First-principles data

r²SCAN run on (001)-oriented LiSi2B surface (P42/nmc, No. 137), outermost layer Li, subsurface Si finished: tensile surface stress averaged over directions = -0.2 N/m
r²SCAN run on (010)-oriented Ca2Pd2Si surface (Fdd2, No. 43), outermost layer a half-occupied layer of Si, subsurface Ca finished: tensile surface stress averaged over directions = 1.1 N/m
r²SCAN run on (110)-oriented Zr3Te surface (I-4, No. 82), outermost layer Zr, subsurface Zr and Zr finished: tensile surface stress averaged over directions = 0.1 N/m
r2SCAN+rVV10 run on (40-1)-oriented InSbS surface (C2/m, No. 12), outermost layer Sb, subsurface In finished: tensile surface stress averaged over directions = 0.2 N/m
r²SCAN run on antiperovskite Sc3InC (Pm-3m), (110) surface, ending in half a plane of Sc over ScInC finished: tensile surface stress averaged over directions = 0.7 N/m
r²SCAN run on (100)-oriented V2W2Mo3 surface (C2/m, No. 12), outermost layer V, subsurface Mo finished: tensile surface stress averaged over directions = 1.5 N/m
r²SCAN run on A15 Mo3Sn (Pm-3n), (111) surface, ending in half a plane of Sn over 3 Mo finished: tensile surface stress averaged over directions = 2.3 N/m
r2SCAN+rVV10 run on (10-1)-oriented La6As5Te surface (C2/m, No. 12), outermost layer La, subsurface La4As5Te finished: tensile surface stress averaged over directions = 1.1 N/m
r²SCAN run on (011)-oriented LiIrB surface (Fddd, No. 70), outermost layer a half-occupied layer of Li, subsurface Ir finished: tensile surface stress averaged over directions = 1.2 N/m
r²SCAN run on (112)-oriented RhIr3 surface (I4/mmm, No. 139), outermost layer RhIr3, subsurface RhIr3 finished: tensile surface stress averaged over directions = 4.3 N/m
r²SCAN run on (001)-oriented LaEr3S6 surface (P21/m, No. 11), outermost layer S, subsurface ErS (remark: 4f levels left out) finished: tensile surface stress averaged over directions = 0.5 N/m
r²SCAN run on Sc3Se (Cmcm), (001) surface, ending in half a plane of ScSe over Sc finished: tensile surface stress averaged over directions = 0.5 N/m